At the rev-vdW-DF2//r2SCAN+rVV10 level, the reaction O-H* + Hf(NEtMe)4 → O-Hf(NEtMe)3* + HNEtMe (Hf(NEtMe)4 = tetrakis(ethylmethylamido)hafnium) at a full inhibitor layer of (dimethylamino)trimethylsilane (bound by SiMe3(NMe2) + H* → SiC3H9* + C2H7N; 2.5 per nm²) on a-HfO2 with an OH site density of 6.7 sites/nm² (lateral cell area: 1.19 nm²) (remark: not checked against measurements; a surface atom is drawn up, over an unknown barrier; one patch of a glass that a learned potential made) shows a ΔE_rxn (separated reactants → adsorbed products) of -0.19 eV.